First-principles data

We ran r²SCAN+U on V(OH)3 (space group P-1) and found that its atomic volume is 7.8 A^3/atom. We ran r²SCAN+U on Tl2CdMoF6 (space group Fm-3m) and found that its atomic volume is 17.3 A^3/atom. When SrCrOsO6 (space group P312) is calculated with r2SCAN meta-GGA, the atomic volume is 13.4 A^3/atom. We ran r²SCAN+rVV10 on KAgTiTe3 (space group P2_1/m) and found that its atomic volume is 28.8 A^3/atom. When NiTiTeO6 (space group P-31c) is calculated with r²SCAN+U, the atomic volume is 10.9 A^3/atom. We ran r²SCAN+U on CaCuO2 (space group Cmcm) and found that its atomic volume is 12.5 A^3/atom. We ran r2SCAN meta-GGA on Ba3Sr3Ca (space group C2/m) and found that its atomic volume is 61.6 A^3/atom. We ran r2SCAN meta-GGA on Ba2Zn3Si (space group Fmmm) and found that its atomic volume is 27.7 A^3/atom. We ran r2SCAN meta-GGA on La2Mn3CuGe4 (space group P-4m2) and found that its atomic volume is 19.4 A^3/atom. When W3Al (space group Cmmm) is calculated with r2SCAN meta-GGA, the atomic volume is 15.6 A^3/atom. When PdAu2In4 (space group R-3m) is calculated with r2SCAN meta-GGA, the atomic volume is 22.3 A^3/atom. When Ba2Mg12Si7 (space group P-3) is calculated with r2SCAN meta-GGA, the atomic volume is 22.1 A^3/atom.